Computed values

Calculations on the reaction [C4H12NSi]* + CoCp(CO)2 → [C4H12NSi]Co(C5H5)(CO)* + CO (CoCp(CO)2 = dicarbonyl(cyclopentadienyl)cobalt) at a full inhibitor layer of bis(dimethylamino)dimethylsilane (bound by SiMe2(NMe2)2 + H* → SiC4H12N* + C2H7N; 0.7 per nm²) on methylated amorphous SiO2 (a model of SiOCH), with 2.8 Si-CH3 and 1.4 OH per nm² (1.45 nm² cell, gas at 10 Pa) with transition-state theory on r2SCAN+rVV10 (remark: not checked against measurements; one patch of a glass that a learned potential made; the slab may have a lower form; with estimated vibrations) yield a log10 of the net rate per site in s⁻¹, ignoring competing reactions (150 °C) of -15.4, a log10 of the net rate per site in s⁻¹, ignoring competing reactions (250 °C) of -12.7 and a log10 of the net rate per site in s⁻¹, ignoring competing reactions (350 °C) of -10.8.